DFT results

Task: estimate the MS0 result for CuAg₂SbTe₄ in Cmmm.
Answer: atomic volume 24.0 A^3/atom

Task: estimate the r2SCAN meta-GGA result for In2Al3P4Sb in R3m (+2% biaxial strain in the (11-20) plane, other dimensions held).
Answer: strain energy 10.26 meV per atom and mean biaxial stress (tension positive) 3.239 GPa

Q: What does GW (G0W0@PBEsol) give for Na2SrSbF in P4/mmm?
A: The calculated smallest valence-to-conduction band gap at the same k-point is 1.930 eV.

As measured, unstrained Sn (β-Sn, I41/amd) has a highest zone-centre phonon of 132.5 cm⁻¹ (Γ5 mode, neutron scattering).
Q: What does DFT (PBEsol) give for white tin (elemental tin) (uniaxial [100] strain of -2.4%) (remark: without LO-TO splitting)?
A: The highest Γ-point phonon frequency is 133 cm-1.

Task: estimate the r2SCAN meta-GGA result for YAlSi in P-62m (remark: doubtful).
Answer: phonon-induced electrical resistivity parallel to the basal plane at room temperature 125.7 μΩ-cm, phonon contribution to the c-axis resistivity at room temperature 69.30 μΩ-cm, e-ph coupling constant 0.402 and electron mean free path λ (300 K) 5.941 nm

Task: estimate the HSE06 hybrid DFT result for BaLaMnO₄ in I4mm.
Answer: atomic volume 14.4 A^3/atom

Task: estimate the MACE-MPA-0 (machine-learned potential) result for NbMnRu₂ in P4/mmm.
Answer: min. optical phonon freq. at Γ (imag. as negative) 120.5 cm-1

Task: estimate the PET-OMat-S (machine-learned potential) result for TlPd₅As in P4/mmm (keeping the CdPd₅As lattice) (remark: without LO-TO splitting).
Answer: highest Γ-point phonon frequency 232 cm-1